YVSe<sub>4</sub> [P-1], at 300 K by r2SCAN+rVV10 → frequency below which heat is carried in 100 nm grains (50%) 30 cm-1, frequency below which heat is carried in 100 nm grains (90%) 93 cm-1
TlBS<sub>3</sub> [P2<sub>1</sub>/c], at 300 K by r²SCAN → frequency below which heat is carried in 100 nm grains (50%) 187 cm-1, frequency below which heat is carried in 100 nm grains (90%) 274 cm-1